Fr2Li3I2Br3 [C2/m]; SOGGA (remark: doubtful: the cell and its end members may not have kept one structure); mixing energy relative to Fr2Li3I5 and Fr2Li3Br5 in the C2/m structure 3.105 meV atom⁻¹